Calculations on hexagonal WSi2 (space group P6222) with DFT (PBE) yield a ΔE$_f$ of -0.26 eV per atom. Experiment gives WSi2 (MoSi2-type, C11b, I4/mmm) a formation enthalpy of -92 kJ/mol (298 K).
Calculations on monoclinic YGa$_2$AlN$_4$ (space group Pm) with rVV10 (remark: doubtful: it includes the strain energy of another functional's geometry) yield a ΔE$_f$ of -0.93 eV per atom.
With rVV10, we obtain for niobium gallium carbide MAX phase (space group P6$_3$/mmc) a ΔE$_f$ of -0.52 eV per atom.
With MACE-MPA-0 (machine-learned potential), we obtain for trigonal Ta$_4$OSe$_7$ (space group P3m1) (remark: doubtful: it includes the strain energy of another functional's geometry) a ΔE$_f$ of -0.93 eV per atom.
Calculations on trigonal Na$_5$MnSbO$_6$ (space group P$\bar{3}$1c) with PBE+U yield a ΔE$_f$ of -1.69 eV per atom.
With PBE+U, we obtain for cubic CaNi$_3$Ti$_4$O$_{12}$ (space group Im$\bar{3}$) a ΔE$_f$ of -2.79 eV per atom.
Calculations on rhombohedral GaBNSb (space group R3m) with DFT-LDA yield a ΔE$_f$ of -0.08 eV per atom.
With DFT-LDA, we obtain for CdHg2S3 (space group Cm) (remark: doubtful: it includes the strain energy of another functional's geometry) a ΔE$_f$ of -0.38 eV per atom.
Calculations on orthorhombic Hf$_2$ZrGeO$_8$ (space group Amm2) with TPSS (remark: doubtful: it includes the strain energy of another functional's geometry) yield a ΔE$_f$ of -2.97 eV per atom.
Calculations on Al2NP (space group Pmc21) with PBE+D4 yield a ΔE$_f$ of -0.90 eV per atom.
Calculations on trigonal Pb$_2$GeS$_3$ (space group P$\bar{3}$m1) with AM05 (remark: doubtful: it includes the strain energy of another functional's geometry) yield a ΔE$_f$ of -0.45 eV per atom.
Calculations on monoclinic LaLuY$_2$O$_6$ (space group Pm) with DFT (PBE) (remark: doubtful: it includes the strain energy of another functional's geometry) yield a ΔE$_f$ of -3.44 eV per atom.
Calculations on tetragonal ordered PbTi$_{0.5}$Zr$_{0.5}$O$_3$ (space group I4mm) with DFT (r2SCAN) (remark: doubtful: it includes the strain energy of another functional's geometry) yield a ΔE$_f$ of -2.68 eV per atom.
With DFT (PBE), we obtain for hexagonal RbNbNCl (space group P$\bar{6}$m2) (remark: doubtful: it includes the strain energy of another functional's geometry) a ΔE$_f$ of -0.54 eV per atom.
Calculations on trigonal ordered AlSe$_{0.75}$S$_{0.25}$ (space group P3m1) with DFT-LDA yield a ΔE$_f$ of -0.74 eV per atom.
Calculations on Ca2ZnP2 (space group I4/mmm) with DFT (PBEsol) yield a ΔE$_f$ of -0.83 eV per atom.
With DFT-LDA, we obtain for FeTe2 (space group P-3m1) a ΔE$_f$ of -0.02 eV per atom. Experiment gives FeTe2 (ε, Pnnm) a formation enthalpy of -17.3 kcal/mol (298 K).
Calculations on Nb2Mo2O11 (space group R-3m) with r²SCAN+D3(BJ)-ATM (remark: doubtful: it includes the strain energy of another functional's geometry) yield a ΔE$_f$ of -2.45 eV per atom.
Calculations on tetragonal BaNiSnTe$_4$ (space group I$\bar{4}$) with DFT (PBE) yield a ΔE$_f$ of -0.51 eV per atom.
With DFT (PBE), we obtain for CdMnTe2 (space group P4/mmm) (remark: not the ground state) a ΔE$_f$ of -0.14 eV per atom.
Calculations on zinc-blende vanadium(III) nitride with WC yield a ΔE$_f$ of -0.91 eV per atom. Experiment gives VN (Fm-3m) a formation enthalpy of -217.2 kJ/mol, or -1.126 eV/atom (298 K).
With rVV10, we obtain for GeBiSb3Se7 (space group P3m1) a ΔE$_f$ of -0.28 eV per atom.
Calculations on tetragonal Fe$_3$Co$_2$Cu$_7$ (space group P$\bar{4}$m2) with RPBE (remark: doubtful: it includes the strain energy of another functional's geometry) yield a ΔE$_f$ of 0.20 eV per atom.
With PBE+D2, we obtain for trigonal CaMn$_2$Se$_3$ (space group P$\bar{3}$m1) (remark: not the ground state; doubtful: it includes the strain energy of another functional's geometry) a ΔE$_f$ of -0.91 eV per atom.
Calculations on monoclinic ordered Mg$_{0.75}$Zn$_{0.25}$O (space group C2/m) with vdW-DF-C09 (remark: doubtful: it includes the strain energy of another functional's geometry) yield a ΔE$_f$ of -2.76 eV per atom.
Calculations on MnRh2In5 (space group P-1) with DFT (PBE) yield a ΔE$_f$ of -0.15 eV per atom.
With PBE+U, we obtain for monoclinic Mn$_4$PtO$_5$ (space group P2/m) a ΔE$_f$ of -1.52 eV per atom.
With PBE+U, we obtain for orthorhombic Gd$_2$Cu$_9$Al (space group Cmmm) a ΔE$_f$ of -0.23 eV per atom.
With SCAN, we obtain for trigonal GaAl$_2$ (space group P$\bar{3}$m1) a ΔE$_f$ of 0.02 eV per atom.
With DFT-LDA, we obtain for monoclinic PtPdTe$_2$S$_2$ (space group Pm) (remark: doubtful: it includes the strain energy of another functional's geometry) a ΔE$_f$ of -0.40 eV per atom.
With MACE-MPA-0 (machine-learned potential), we obtain for rhombohedral Ga$_3$Al$_2$Sb$_3$Bi$_2$ (space group R3m) a ΔE$_f$ of -0.08 eV per atom.
With DFT (PBEsol), we obtain for tetragonal Nb$_2$Se$_5$ (space group I4/mmm) a ΔE$_f$ of -0.24 eV per atom.